First-principles data

Calculations on 180° domain wall on (010) in ferroelectric orthorhombic Pca2_1 HfO2 with Zr substituted for Hf at the wall (tetragonal pattern retained, polar layers in registry, -2% biaxial strain perpendicular to the polar axis, charge state 0, defect at fractional (0, 0, 0) of the non-polar parent, 52 Å² of wall area per defect, wall motion with oxygen remaining inside its cation tetrahedron) with PBEsol on r2SCAN+rVV10 geometries (remark: not checked against measurements) yield an E_b (wall step through the defect, easier direction) of 0.094 eV, an activation energy of the single wall step that crosses the defect, taken in the harder direction of 0.132 eV, a maximum cumulative energy rise as the domain wall passes the defect, easier direction of 0.164 eV, an overall energy barrier for the domain wall to pass the defect, harder direction of 0.167 eV and a domain-wall propagation barrier in the absence of the defect, at equal wall area of 0.131 eV.